## kesterite Ag2Se4SiZn
HSE06@PBE results
calculated smallest direct gap: 1.719 eV